Calculated properties

## CsNaCaI3Br (space group Pnma, #62)
DD-RSH-CAM with spin-orbit coupling results
calculated DD-RSH-CAM minimum direct gap minus fundamental gap: 0.00 eV

## Sb2OSe2 (space group C2/m)
phonons at Γ and the response to a field (r2SCAN+rVV10) results
static dielectric constant used in AMSET: 64.9
effective polar-optical-phonon (POP) energy: 29 meV

## LiCa2Si (space group Fm-3m, #225)
r2SCAN results
formation energy from the elements: -0.3 eV/atom

## Sc5SiTe5 (space group C2/m, #12)
derived from the Boltzmann equation for a metal (on r2SCAN's electron-phonon coupling, with PBEsol's spin-orbit correction) results
phonon-limited resistivity–density product at 300 K: 198.0 μΩ cm g/cm³

## CaOs2O6 (space group P-31m, #162)
r2SCAN, with HSE06's ε∞ results
static k value: 15

## Ni2CrWO8 (space group Pmmn), (001) surface
r2SCAN results
specific surface energy: 0.8 J m⁻²

## Sc3H2S2 (space group R-3m, #166), spin-orbit: if heavy
r2SCAN results
electrical resistivity due to phonon scattering at 300 K in the direction of highest conductivity (r²SCAN plus any spin-orbit coupling correction): 26.10 μΩ·cm
maximum-to-minimum directional resistivity ratio from r2SCAN with any spin-orbit coupling correction: 1.89
r2SCAN Ziman electron-phonon resistivity at 77 K, SOC-corrected where applicable: 2.89 μΩ·cm
phonon-limited TCR at 300 K: 0.406 % per K
Drude relaxation time at 300 K (r2SCAN, with any spin-orbit correction): 14.2 fs
bare plasma frequency from the r2SCAN functional, after any correction for spin-orbit effects: 3.34 eV

## spinel MnRh2O4
HSE06 results
calculated smallest direct gap: 2.72 eV